trigonal W2S3Se in P3m1, no. 156, neutral missing S atom (site 1 of 3), 24-atom supercell, referenced to the pure elements / PBE+D3(BJ) / defect formation energy 3.56 eV
monoclinic Si4C3Ge in Cm, no. 8, (010)-oriented surface, 6.4 Å thick film / PBE / mean distance to the nearest neighbour 1.902 Å / distance between the film's outermost nuclei 6.737 Å / shortest distance between two atoms 1.785 Å